When a surface Al atom (bonded to 3 N, and to Cl of the adsorbate; 1.8 Å below the adsorbate-free surface's top heavy atom; one of 2 alike) beside intact adsorbed BCl3 on AlN(0001), with three F for every four top Al atoms (coverage 1.00 per nm²) is calculated with HSE06 ΔSCF on r²SCAN+rVV10 geometries (remark: its lab check passed, but had no case like this; the slab has an unscreened polarization field; the slab's own field lowers the top's lines by roughly 0.55 eV against the substrate's; its calibration, in a metal, may not carry over; a bond of the surface opens), the binding energy E$_b$ of the aluminum 2p3/2 level with respect to the vacuum level of the surface without adsorbates (calibrated to one measured line) is 80.36 eV.

When an Al atom (bonded to 2 C, and to 3 Co of the surface) of intact adsorbed AlEt3 on bare Co(0001) (coverage 1.19 per nm²) is calculated with PBEsol ΔSCF on r²SCAN+rVV10 geometries (remark: its lab check passed, but had no case like this; partly dissociated, with a bond stretched by over 18%; its calibration, in a metal, may not carry over; at best metastable, as a reacted form is lower), the Al 2p3/2 binding energy (referenced to the Fermi level, calibrated to one measured line) is 72.34 eV.